We ran HSEsol on a 2D sheet of WSTe in P63mc, No. 186 (2 layers) and found that its calculated electronic band gap is 0.50 eV.